Calculated properties

crystal	system	theory	remark	result
gas-phase EI fragmentation P₂H₄ + e⁻ → [PH₂]⁺ + PH₂ + 2e⁻	parent molecule: diphosphane	ωB97M-V//ωB97X-D3(BJ)	not checked against measurements	thermochemical threshold energy at 0 K 12.14 eV
amorphous gallium-zinc oxide (1:1 Ga:Zn)	Ga atom (bonded to 4 O; 3.94 Å from the defect) at an O vacancy holding two H (charge 0; as two H on metals; the missing O was bonded to 2 Ga and 1 Zn; nearest metals Ga at 1.8 Å, Zn at 1.9 Å, Ga at 2.2 Å, Zn at 3.2 Å and Ga at 3.2 Å)	LAK on r2SCAN geometries	such values missed their lab check; a learned potential made the glass	quadrupole coupling C_Q of ⁷¹Ga 20.9 MHz
freestanding (101)-oriented ZrO₂ thin film 8 cation layers thick, cut from the ferroelectric orthorhombic Pca2_1 phase	polar axis c, 1×2 cell, with 1 × (O²⁻ added on the positive face and O²⁻ taken off on the negative face) per 74 Å² cell	r2SCAN+rVV10	not checked against measurements	mean cation Bader charge in cation layer 7 (counted from the polarization's positive face) 2.67 e; mean cation Bader charge in cation layer 8 (counted from the polarization's positive face) 2.60 e
zircon (ZrSiO₄)	Gd dopant on a Si site (GdSi)	DFT-HSE06	-	distance from the Gd atom to its nearest neighbour, O (charge 0) 2.05 Å; displacement of the Gd atom from the lattice site (charge 0) 0.62 Å; distance from the Gd atom to its nearest neighbour, O (charge -1) 2.07 Å; displacement of the Gd atom from the lattice site (charge -1) 0.68 Å
amorphous In-Ga oxide (In:Ga = 1:2)	O atom (bonded to 2 In and 2 Ga; 3.38 Å from the defect) at an O vacancy (charge 0; the missing O was bonded to 1 In and 3 Ga; nearest metals In at 1.8 Å, Ga at 1.9 Å, Ga at 2.3 Å, Ga at 2.3 Å and Ga at 3.2 Å)	DFT-r2SCAN	such values missed their lab check; a learned potential made the glass	quadrupole coupling C_Q of ¹⁷O 3.81 MHz; field-gradient asymmetry η 0.42
charge-compensated Lu-doped tetragonal HfO₂ (P42/nmc) with Lu on 18.8% of cation sites and vacancies on 4.69% of O sites	stress-free, one quasi-random Hf26Lu6O61 cell	HSE06 on r2SCAN+rVV10 geometries	the same calculation in r2SCAN+rVV10 missed its lab check; the polar phase is strongly distorted; a more distorted form of the stress-free polar phase is lower; the tetragonal cell is distorted, and is tetragonal only on average; nearer to cubic than to tetragonal	energy relative to the polar Pca21 phase -33.9 meV per formula unit
amorphous oxide with a metal composition of In:Ga:Zn = 1:1:2	Zn atom (with a share of the trapped electrons; neighbours O at 1.94, 1.96 and 2.16 Å; nearest metal Zn at 2.53 Å; 2.77 Å from the defect) at interstitial H (charge -1; as a hydroxyl; nearest metals Ga at 2.5 Å, Zn at 2.8 Å, In at 2.9 Å, Ga at 3.0 Å and Zn at 3.3 Å)	DFT-r2SCAN	a learned potential made the glass; metals trap two of the electrons, and in HSE06 such forms are almost never as stable as charge +1; includes a lasting rearrangement of the glass	gain of s electrons in the atom's sphere (relative to the same atom without the defect) 0.09
reaction Cu(CO)₂(g) → Cu(CO)(g) + CO(g)	-	B2GP-PLYP-D3(BJ)//ωB97X-D3(BJ)	not checked against measurements	bond dissociation energy at 0 K 1.24 eV